DFT results

Within PBE+D3(BJ), trigonal TiSnSe$_4$ in P$\bar{3}$m1 (+1% isotropic strain within the (0001) plane) is found to have a strain normal to the (0001) plane of -0.849 %. NiAs-type chromium(II) telluride (-3% isotropic strain within the (0001) plane) was studied in DFT (PBEsol), where its strain normal to the (0001) plane equals 2.888 %. trigonal copper iron diselenide in P3m1 (-1.5% isotropic strain within the (0001) plane) was studied in DFT (PBE), where its strain normal to the (0001) plane equals 1.167 %. Within DFT (PBEsol), VMoN2 in P-6m2 (-1.5% biaxial strain in the (0001) plane) is found to have a strain normal to the (0001) plane of 0.809 %. rhombohedral FePSe$_3$ in R$\bar{3}$ (-1.2% isotropic strain within the (0001) plane) was studied in PBE+D3(BJ) (remark: doubtful), where its strain normal to the (0001) plane equals 2.235 %. trigonal HfSnSSe$_3$ in P3m1 (-1.5% isotropic strain within the (0001) plane) was studied in PBE+D3(BJ), where its strain normal to the (0001) plane equals 0.817 %. Within rev-vdW-DF2, trigonal Mo$_2$SeTe$_3$ in P3m1 (+2.4% isotropic strain within the (0001) plane) is found to have a strain normal to the (0001) plane of -1.183 %. Within PBE+D3(BJ), trigonal Ta$_2$Mo$_2$S$_7$Se in P3m1 (-0.75% isotropic strain within the (0001) plane) is found to have a strain normal to the (0001) plane of 0.200 %. Within DFT (PBE), Zn2SnSiO6 in R3 (+1% biaxial strain in the (0001) plane) is found to have a strain normal to the (0001) plane of -0.489 %. rhombohedral manganese monoxide in R$\bar{3}$m (-3% isotropic strain within the (0001) plane) was studied in DFT (PBE), where its strain normal to the (0001) plane equals 3.255 %. hexagonal Nb$_3$AlC$_2$ in P6$_3$/mmc (+2% isotropic strain within the (0001) plane) was studied in r2SCAN meta-GGA, where its strain normal to the (0001) plane equals -1.438 %. NbMoSSe3 in P3m1 (+0.5% biaxial strain in the (0001) plane) was studied in rev-vdW-DF2, where its strain normal to the (0001) plane equals -0.214 %. delafossite CuTaN2 in R-3m (+1.2% biaxial strain in the (0001) plane) was studied in r2SCAN meta-GGA, where its strain normal to the (0001) plane equals -0.612 %. Within PBE+D3(BJ), trigonal TiSnS$_4$ in P$\bar{3}$m1 (+0.8% isotropic strain within the (0001) plane) is found to have a strain normal to the (0001) plane of -0.522 %. rhombohedral LiZr$_4$N$_4$Cl$_4$ in R$\bar{3}$m (+0.75% isotropic strain within the (0001) plane) was studied in PBE+D3(BJ), where its strain normal to the (0001) plane equals -0.531 %. Within PBE+D3(BJ), trigonal Mo$_4$S$_5$Se$_3$ in P3m1 (+1% isotropic strain within the (0001) plane) is found to have a strain normal to the (0001) plane of -0.356 %.